Computed values

HISS gives a neutral Se-on-Te antisite (site 5 of 6) in MgZn7Se2Te6 (P1) (32-atom cell) a calculated widest gap near the Fermi level of 2.390 eV and a calculated gap between filled and empty levels of 2.390 eV.
HSE06 predicts that a neutral I vacancy in Ac3O4I (P4/mmm) (32-atom cell) (remark: doubtful) has a calculated widest gap near the Fermi level of 2.302 eV, a net spin moment of the cell of 0.500 μB and a largest spin moment on one atom of 0.010 μB.
LDA predicts that a substitutional Li atom in rhombohedral graphite (carbon) (R-3m) (sublattice concentration 1/50) (remark: doubtful: the moment doesn't fit the electron count, so bands are partly filled on this k-mesh) has a calculated widest gap near the Fermi level of 0.359 eV and a calculated gap between filled and empty levels of 0.000 eV. When undoped C (phase not stated) is measured, the band gap is 5.4 eV.
HSE12 predicts that ordered Cs0.5Rb0.5NaS (P4mm) has a calculated widest gap near the Fermi level of 3.680 eV and a calculated gap between filled and empty levels of 3.680 eV.
DD-r2SCANH gives Sc incorporated on the Lu sublattice in Lu2MoO6 (I-42m) (sublattice concentration 1/8) a calculated widest gap near the Fermi level of 6.037 eV and a calculated gap between filled and empty levels of 6.037 eV.
r²SCAN predicts that Zr incorporated on the Y sublattice in CaYCuTe3 (Cmcm) (sublattice concentration 1/6) has a calculated widest gap near the Fermi level of 0.538 eV and a calculated gap between filled and empty levels of 0.000 eV.
DD-r2SCANH gives H incorporated on the O sublattice (site 1 of 4) in magnesium orthosilicate (Cmc2_1) (sublattice concentration 1/24) a calculated widest gap near the Fermi level of 4.870 eV, a calculated gap between filled and empty levels of 3.496 eV, a net spin moment of the cell of 1 μB and a largest spin moment on one atom of 0.137 μB. Experiment gives undoped Mg2SiO4 (forsterite, Pnma) a band gap of 8.7 eV (300 K, normal-incidence specular reflectance).
mBJ predicts that a neutral Se-on-S antisite in HgZn2SSe2 (I-4m2) (calculated in a cell of 30 atoms) has a calculated widest gap near the Fermi level of 1.611 eV and a calculated gap between filled and empty levels of 1.611 eV.